First-principles data

When CGe₃SiSn₃ (R3m, #160) is calculated with DFT (PBE), the speed of sound (longitudinal, polycrystalline) is 4.352 km s⁻¹, the transverse acoustic velocity vT in polycrystalline form is 2.385 km s⁻¹ and the θD from the mean sound velocity is 274.8 K.
We ran DFT-LDA on a sheet of FeNbSe4 (Cm) (3 layers) (remark: doubtful) and found that its DOS at the Fermi level is 0.346 states/eV per atom.